SiH2(NHtBu)2 adsorbed on bare W(110), molecular adsorption, coverage 0.67 nm⁻² / rev-vdW-DF2 / shortest Si_ads–W_surf bond distance 2.50 Å